First-principles data

Sc$_4$Ru$_2$PdGa [R$\bar{3}$m] by r2SCAN meta-GGA -> number of 4s electrons per gallium atom in filled states 1.2, occupied Ga 4s band centre relative to E$_F$ -6.92 eV, number of 4p electrons per gallium atom in filled states 2.6, occupied Ga 4p band centre relative to E$_F$ -2.52 eV
lithium disilicate (Li$_2$Si$_2$O$_5$) [Ccc2] by r2SCAN meta-GGA -> number of 3p electrons per silicon atom in filled states 0.9, VBM-referenced center of mass of the occupied Si 3p partial DOS -4.41 eV, number of 2p electrons per oxygen atom in filled states 5.2, VBM-referenced center of mass of the occupied O 2p partial DOS -2.46 eV
CrWY2C3 [Cm] by r2SCAN meta-GGA -> number of 4d electrons per yttrium atom in filled states 2.0, number of 5d electrons per tungsten atom in filled states 4.7, number of 3d electrons per chromium atom in filled states 5.0, occupied Cr 3d band centre relative to E$_F$ -2.54 eV, number of 2p electrons per carbon atom in filled states 3.3, occupied C 2p band centre relative to E$_F$ -3.72 eV
Sr$_2$PdAu$_3$Bi$_4$ [P$\bar{4}$m2] by r2SCAN+rVV10 -> number of 6p electrons per bismuth atom in filled states 3.7, occupied Bi 6p band centre relative to E$_F$ -3.29 eV